| Formula | Space group | Case | Functional | Theoretical direct band gap [eV] |
|---|---|---|---|---|
| Al2O4Zn spinel | - | +1% [110] uniaxial strain, lateral dimensions fixed | DD-r2SCANH | 7.373 |
| CaAg2SnS4 | I-42m | - | evGW0@r2SCAN | 2.265 |